Simulation summary

| Crystal | Case | Theory | Remark | Vertical detachment energy (VDE) of the anion [eV] |
|---|---|---|---|---|
| gaseous pyrazine | - | B2GP-PLYP-D3(BJ)//ωB97X-D3(BJ) | not checked against measurements; more diffuse functions might bind the anion more; the ion is at best metastable | 0.01 |
| gaseous Zr(MeCp) | name: (methylcyclopentadienyl)zirconium | B2GP-PLYP-D3(BJ)//ωB97X-D3(BJ) | not checked against measurements; an electronic state is unsure | 0.79 |
| gaseous CrO2Cl | name: chlorodioxochromium | CCSD(T)//ωB97X-D3(BJ) | not checked against measurements | 4.03 |
| gaseous RhCl3 | name: rhodium trichloride | B2GP-PLYP-D3(BJ)//ωB97X-D3(BJ) | not checked against measurements; a ground state's spin is unsure; not a one-electron transition, so may not be a spectrum's first strong band | 4.66 |